Task: estimate the r2SCAN+D3(BJ)-ATM result for Cu₅Ta [Cmmm, no. 65] (constrained to the TaRh₅ lattice).
Answer: calculated band gap 0.00 eV

Task: estimate the HSE06 hybrid DFT result for I₃In₂Na [Immm, no. 71].
Answer: calculated band gap 2.25 eV

Q: What does PET-OMat-S (machine-learned potential) give for HfTi2N3 [C2/m] (+1% biaxial strain in the (010) plane)?
A: The energy relative to the unstrained cell is 3.347 meV/atom and the mean in-plane stress, positive in tension is 5.026 GPa.

Task: estimate the DFT (PBEsol) result for Sr2Co3O5 [Cmmm].
Answer: density of states within about 0.2 eV of the Fermi level 0.742 states/eV per atom, spin polarisation near the Fermi level -68.97 % and largest spin moment on one atom 1.332 μB

Q: What does r2SCAN meta-GGA give for IrMo₃PtRu [Amm2, no. 38] (uniaxial strain ε = +2.4% along [001])?
A: The longest distance from Pt to its first shell of neighbours is 2.898 Å and the mean transverse strain is -0.700 %.

Task: estimate the DFT-LDA result for CrS₆Ta₂ [P-31m, no. 162].
Answer: magnetic moment 0.23 μB/atom

Q: What does M06-SX give for Cd₂S₃Se₃Zn₄ [P1, no. 1]?
A: The calculated band gap is 2.45 eV.

Q: What does CHGNet 0.3.0 (machine-learned potential) give for F₆MgZn₂ [P-31m, no. 162]?
A: The lowest optical phonon at the zone centre (negative if imaginary) is 107.7 cm⁻¹.

Q: What does DFT (PBEsol) give for CrN₄NbTi₂ [R3m, no. 160]?
A: The density of states within about 0.2 eV of the Fermi level is 0.408 states/eV per atom, the spin polarisation near the Fermi level is -7.70 % and the largest spin moment on one atom is 2.092 μB.

Q: What does DFT (PBEsol) give for Ru7Cu [Fm-3m]?
A: The formation energy is 0.26 eV/atom.

Q: What does EAM (force field) give for Fe₄NiPd₄ [I4/mmm, no. 139]?
A: The lowest optical phonon at the zone centre (negative if imaginary) is 100.3 cm⁻¹.

Task: estimate the vdW-DF result for CoCu₁₀Ni₅ [Cmmm, no. 65].
Answer: density of states within about 0.4 eV of the Fermi level 1.004 states/eV per atom, spin polarisation near the Fermi level -32.77 % and largest spin moment on one atom 1.521 μB